First-principles data

* Al12 Mo3 Ti1 (space group Cm, #8), substitutional tungsten impurity at the molybdenum site (site 1 of 3), substituted fraction x = 1/6: optB88-vdW (remark: doubtful: the average over energy may be far from the value at the Fermi level itself, and can even change the other way) near-Fermi-level density of states (DOS, window half-width ≈ 0.4 eV) 0.386 states/eV per atom
* Hg1 S2 Te3 Zn4 (space group R3m, #160), (11-20) surface plane, film thickness 6.2 Å: r2SCAN meta-GGA calculated min. direct gap 1.916 eV
* Ag1 Au2 Ga2 Sc1 (space group P-3m1, #164), substitutional hafnium impurity at the scandium site, substituted fraction x = 1/6: DFT (PBEsol) substitution energy E_sub 0.84 eV
* Cr4 Ta1 W1 (space group F-43m, #216): r2SCAN+rVV10 near-Fermi-level density of states (DOS, window half-width ≈ 0.4 eV) 1.157 states/eV per atom
* Ga1 Ir2 Ti1 (space group P4/mmm, #123), substitutional vanadium impurity at the titanium site, substituted fraction x = 1/8: r2SCAN meta-GGA substitution energy E_sub 1.36 eV
* Cr5 Mn1 (space group C2/m, #12), (110) surface plane, film thickness 10.6 Å: HISS vacuum work function 3.67 eV
* Al3 Ga2 In1 Sb6 (space group Cm, #8): r2SCAN meta-GGA length of lattice vector a 14.58 angstrom, unit-cell parameter b 4.402 angstrom, lattice parameter c 12.45 angstrom
* Cr1 Ga1 Se3 (space group P-1, #2), substitutional germanium impurity at the gallium site, substituted fraction x = 1/6: rVV10 cell spin magnetic moment 17 μ_B, maximum local spin moment 2.921 μ_B
* Ba1 Be1 H1 P1 (space group P3m1, #156), (11-20) surface plane, film thickness 17.9 Å: PBEsol+D3(BJ) calculated min. direct gap 1.681 eV
* K2 Sn3 Te5 (space group C2/m, #12), (010) surface plane, film thickness 9.0 Å: HSE06 hybrid DFT E_surf 0.23 J m-2
* Pd2 Pt1 Ru3 Si3 (space group Pm, #6), substitutional silver impurity at the platinum site, substituted fraction x = 1/4: r2SCAN meta-GGA substitution energy E_sub 1.83 eV
* Y4SeS2 (space group R-3m), (11-20) surface, 5.8 Å film: HSE06 hybrid DFT calculated VBM–CBM gap 0.00 eV
* BaPt3 (space group R-3m), (10-10) surface, 3.9 Å film: r2SCAN meta-GGA vacuum work function 3.01 eV
* Rb3AuSn4 (space group Pmmn): MS-PBEl calculated largest E_g near the Fermi energy 0.714 eV, calculated energy gap between occupied and unoccupied states 0.714 eV
* Ba1 S3 Y2 (space group P-3m1, #164), (10-10) surface plane, film thickness 13.8 Å: HSE06 hybrid DFT (remark: doubtful: it includes the strain energy of another functional's geometry) E_surf 1.14 J m-2
* In3 Te1 (space group R-3m, #166), (11-20) surface plane, film thickness 8.2 Å: r2SCAN meta-GGA vacuum work function 4.00 eV
* Ag2 In3 (space group C2/m, #12): MACE-MPA-0 (machine-learned potential) mean atomic volume 22.5 Å³ per atom
* In2 Pd1 Y6 (space group P-62m, #189), substitutional zirconium impurity at the yttrium site (14-fold site), substituted fraction x = 1/18: MS-PBEl (remark: doubtful: it includes the strain energy of another functional's geometry) substitution energy E_sub 0.40 eV
* Zn4Si3GeO12 (space group Cm): r2SCAN meta-GGA average electron effective mass 0.42 mₑ
* TaW6 (space group I4/mmm), (001) surface, 11.1 Å film: DFT (PBEsol) vacuum work function 4.23 eV
* Pt4 Sc2 Si3 Zn1 (space group P-4m2, #115), neutral silicon antisite on the platinum site (site 2 of 3), 30-atom supercell, referenced to the pure elements: r2SCAN meta-GGA E_f 1.74 eV
* MgScGa (space group Pnma): DFT (PBEsol) formation energy per atom -0.42 eV/atom
* Ag5 Ca4 Mg1 (space group P4/mmm, #123), substitutional cadmium impurity at the magnesium site, substituted fraction x = 1/4: DFT (PBEsol) near-Fermi-level density of states (DOS, window half-width ≈ 0.4 eV) 0.545 states/eV per atom
* InCrO3 (space group Pnma), (001) surface, 5.2 Å film: r2SCAN+rVV10 (remark: not the ground state) E_vac − E_VBM 5.21 eV
* Ag1 C2 Na1 (space group P4/mmm, #123), (110) surface plane, film thickness 10.5 Å: GW (G0W0@r2SCAN) calculated min. direct gap 4.227 eV
* L12 NbRu3: PBEsol+DMFT maximum PM-phase persistent d-shell moment 0.155 μ_B, largest instantaneous d-shell magnetic moment 1.704 μ_B, quasiparticle mass renormalisation 1.208
* Ca1 Fe1 O5 Ta1 (space group C2/c, #15): r2SCAN meta-GGA maximum local spin moment 3.983 μ_B, optical transition energy (median) 6.772 eV
* phenacite-type germanium(IV) nitride, substitutional iron impurity at the germanium site, substituted fraction x = 1/18: HSE06 hybrid DFT substitution energy E_sub 2.23 eV
* β-lanthanum disulfide, (100) surface plane, film thickness 12.1 Å: HSE06 hybrid DFT calculated min. direct gap 1.868 eV
* Ru2 Si2 Zr1, (100) slab, thickness ≈ 8 Å, indices referred to the ordered cell: DFT (PBEsol) vacuum work function 4.80 eV
* Hg3 S1 Te2 (space group Cmc2_1, #36): PET-OMAD-S (machine-learned potential) mean atomic volume 31.2 Å³ per atom
* Ba4 Pd3 (space group I-43d, #220), neutral missing barium atom, 28-atom supercell: r2SCAN meta-GGA near-Fermi-level density of states (DOS, window half-width ≈ 0.4 eV) 0.504 states/eV per atom